| formula | space group | system | method | result |
|---|---|---|---|---|
| Pd2TeSe6 | P-31m | point defect Pb(Pd), substitution level 1/6 | TM | density of states within about 0.4 eV of the Fermi level 0.422 states/eV per atom |
| ZrTiTe4 | C2/m | atomically thin sheet, 2-layer-thick film | r2SCAN+D3(BJ) | mean distance to the nearest neighbour 2.812 Å; height between the outermost atoms 10.36 Å; mean spacing of the layers 6.704 Å |
| Mg2NiBr6 | C2/m | point defect Cl(Br) (next to 2 Mg and 1 Ni), substitution level 1/18 | r2SCAN+rVV10 | net spin moment of the cell 6 μB; largest spin moment on one atom 1.566 μB |
| WRh2Cu(100) | I4/mmm | t_film = 3.9 Å | DFT-PBEsol | work function 5.09 eV |